Simulation summary

* Ti6MgAlC2 in P4/mmm: MACE-MPA-0 (machine-learned potential) G_Hill 77.26 GPa, VRH-averaged elastic modulus E 194.0 GPa, elastic constant C11 239.1 GPa, elastic constant C12 79.36 GPa, elastic constant C13 78.51 GPa, elastic constant C33 239.3 GPa
* hexagonal Sr2TlAsI2 in P-6m2, ε_biax = +2.25% in the (0001) plane: PET-MAD-S 1.6 (machine-learned potential) lowest optical phonon frequency at Γ (imaginary shown as negative) 32.87 cm^-1
* monoclinic AlZrTaC3 in C2/m: PW91 near-Fermi-level density of states (DOS, window half-width ≈ 0.4 eV) 0.213 states/eV per atom, energy relative to the Imm2 ordering 13.05 meV/atom
* hexagonal Ti2Ga in P63/mmc, under uniaxial strain of +2% in the [11-20] direction, other dimensions fixed: DFT-PBEsol near-Fermi-level density of states (DOS, window half-width ≈ 0.2 eV) 1.193 states/eV per atom, elastic strain energy 5.076 meV/atom, stress along the uniaxial loading direction (positive for tension) 4.761 GPa